Task: estimate the r2SCAN+rVV10 result for Cs₂KTlCl₆ (Fm3̄m).
Answer: d_NN(Tl–Cl) 2.58 Å, d_NN(K–Cl) 2.91 Å and d_NN(Cs–Cl) 3.89 Å

Task: estimate the r²SCAN result for Ta₄Rh₅ (I4/mmm).
Answer: d_NN(Ta–Rh) 2.64 Å

Task: estimate the r²SCAN result for HfTiPd₂ (P4/mmm).
Answer: d_NN(Hf–Pd) 2.84 Å and d_NN(Ti–Pd) 2.84 Å

Q: What does r2SCAN+rVV10 give for MgTe (R3̄m)?
A: The d_NN(Mg–Te) is 2.78 Å.

Q: What does r²SCAN give for RuBiAsO (P4/nmm)?
A: The d_NN(Bi–O) is 2.36 Å and the d_NN(Ru–As) is 2.41 Å.

Task: estimate the r²SCAN result for YIrZn (Cmcm).
Answer: d_NN(Ir–Zn) 2.62 Å and d_NN(Y–Ir) 2.88 Å

Task: estimate the r2SCAN+rVV10 result for AgCd3Br8 (C2/m).
Answer: d_NN(Ag–Br) 2.60 Å and d_NN(Cd–Br) 2.73 Å

Task: estimate the r²SCAN result for MnAu₈Al₂ (P1̄).
Answer: d_NN(Au–Al) 2.56 Å and d_NN(Mn–Au) 2.79 Å

Q: What does r²SCAN give for SrScIn (P6₃/mmc)?
A: The d_NN(Sc–In) is 3.05 Å and the d_NN(Sr–Sc) is 3.57 Å.

Task: estimate the r2SCAN+rVV10 result for AsTe (P3̄m1).
Answer: nearest-neighbour As–As distance 2.62 Å and d_NN(As–Te) 2.82 Å

Q: What does r²SCAN give for MnNiRuGa (F4̄3m)?
A: The d_NN(Mn–Ni) is 2.55 Å, the d_NN(Mn–Ru) is 2.55 Å and the d_NN(Ni–Ga) is 2.55 Å.

Q: What does r2SCAN+U give for NaTl₂CeI₆ (R3)?
A: The d_NN(Ce–I) is 3.14 Å, the d_NN(Na–I) is 3.19 Å and the d_NN(Tl–I) is 3.53 Å.